Computed values

gas-phase dissociation BuPO3H2⁺ (rearranged) → nBu + PO(OH)2⁺, parent molecule: butylphosphonic acid | ωB97M-V//ωB97X-D3(BJ) (remark: not checked against measurements) | dissociation energy D_0: 3.42 eV